r2SCAN, from the Fermi surface gives CdHg4Sr (space group P-6) a ⟨ω_p⟩ of 4.34 eV.
DFT-r2SCAN predicts that Ba3Ti3O12B2 (space group P-62m) has an electronic part of the relative permittivity (ε_el) of 4.59, a lowest optical phonon frequency at Γ of -157 cm⁻¹ and a maximum zone-center phonon frequency with LO-TO splitting of 1375 cm⁻¹.
TASK gives gamma-In2Se3 (space group P61) a calculated E_g^dir − E_g (TASK) of 0.00 eV.
r2SCAN+rVV10 predicts that InBi2O6 (space group P4_2/mnm) has a theoretical density of 8.36 g/cm³, a decomposition energy ΔE_d (compound minus competing phases) of 40 meV/atom, an E_coh per atom of 4.04 eV per atom and a DOS at E_F of 0.18 per eV per atom.
DFT-r2SCAN predicts that the (010) surface of LiAl2PS2 (space group Cmc21) has an ionization potential of 5.4 eV.
DFT-r2SCAN predicts that NbHfONS2 (space group P2_1) has a G-modulus of 66 GPa and a Young's modulus of elasticity of 173 GPa.
DFT-HSE06 gives molybdenum dioxide (space group P31m) an electronic part of the relative permittivity (ε_el) of 5.36, a lowest optical phonon frequency at Γ of 158 cm⁻¹ and a maximum zone-center phonon frequency with LO-TO splitting of 802 cm⁻¹.
DFT-r2SCAN predicts that TiScCN (space group R3m) has a theoretical density of 4.57 g/cm³, an E_coh per atom of 6.72 eV per atom and a DOS at E_F of 0.089 per eV per atom.